Calculations on Al1 K1 Mg1 Sb2 in C2/m, monoclinic with r2SCAN+rVV10 shifted to the HSE06 gap yield a calculated onset above band gap of 0.12 eV, an onset of direct absorption at 10 per μm of 2.29 eV, a direct absorption at 589 nm of 6.5 per μm and an efficiency of an ideal solar cell 0.5 μm thick by direct absorption of 28.2 %. Calculations on Bi1 Sc2 Se6 Tl3 in C2/m, monoclinic with r2SCAN+rVV10 shifted to the HSE06 gap yield a calculated onset above band gap of 1.19 eV, an onset of direct absorption at 10 per μm of 2.44 eV, a direct absorption at 589 nm of 1.8 per μm and an efficiency of an ideal solar cell 0.5 μm thick by direct absorption of 7.2 %.